DFT results

[RPBE ΔSCF on r2SCAN+rVV10 geometries] pristine TiN (100) facet, surface Ti atom (bonded to 5 N, and to F of the adsorbate; 0.1 Å below the adsorbate-free surface's top heavy atom; one of 4 alike) beside intact adsorbed HfF4, adsorbed at a surface density of 0.86 × 10¹⁴ per cm² (remark: its lab check passed, but had no case like this): core-level Ti 2p3/2 binding-energy shift (relative to the substrate's own line) = 0.05 eV
[RPBE ΔSCF on r2SCAN+rVV10 geometries] bare C54-TiSi2(001), surface Ti atom (bonded to 8 Si, and to S of the adsorbate; level with the adsorbate-free surface's top heavy atom) beside intact adsorbed thiophene, coverage 0.64 per nm² (remark: its lab check passed, but had no case like this; the thin slab distorts; the surface is metastable, as it has a lower form): core-level Ti 2p3/2 binding-energy shift (relative to the substrate's own line) = 0.47 eV